DFT results

Crystal	Symmetry	Theory	Remark	Result
Er(0001)/ZnSnSb₂(101) interface	-	r2SCAN+rVV10	this method failed a lab check: work of separation	work of separation 2.32 J/m²
Imm2 Cu2SnTe3(101) on P-3m1 Ge2As2Te5(0001)	-	r2SCAN+rVV10 with HSE06 band edges	this method failed a lab check: a barrier's change between two metals on one substrate	electron barrier 0.200 eV; hole barrier 0.252 eV
Al(100)/tetragonal PbTiO₃(210) interface, lattice match 3	-	r2SCAN+rVV10	-	shortest distance across 1.79 Å; interface dipole 0.686 eV
hexagonal MoS₂(0001) covered by Bi₂Se₃O₁₀(110)	-	r2SCAN+rVV10 with HSE06 band edges	-	valence offset (film less substrate) -2.25 eV; conduction offset (film less substrate) 0.991 eV
Sn(100) bonded to HfSiO₄(100) (zircon type)	-	r2SCAN+rVV10	-	spacing 2.18 Å
Sr5Ga6O14	P21/c	r2SCAN meta-GGA	-	net magnetic moment 0.00 μB per atom
Fe₂B(101)/WC(101̄0) interface	-	r2SCAN+rVV10	-	work of separation 4.37 J/m²; shortest distance across 1.61 Å; contact potential -1.21 eV
MgO(100)/BaGeO₃(001) interface	-	r2SCAN+rVV10	-	work of separation 0.689 J/m²; shortest distance across 2.10 Å; interface dipole 0.864 eV
trigonal Si₃N₄(101̄0) covered by CuGaS₂(101)	-	r2SCAN+rVV10 with HSE06 band edges	-	valence offset (film less substrate) 0.240 eV; conduction offset (film less substrate) -3.72 eV
Ta₀.₉Al₀.₁O₂.₄ on top of 4H-SiC	-	r2SCAN with hybrid band edges	a learned potential made the glass	hole barrier 2.37 eV
Pd(111) bonded to SrO(001) (rock salt type)	-	r2SCAN+rVV10	-	spacing 2.53 Å
ZrSiSe(001)/Bi₂Ru₂O₇(100) interface	-	r2SCAN+rVV10	-	work of separation 0.659 J/m²; shortest distance across 2.70 Å; contact potential 0.453 eV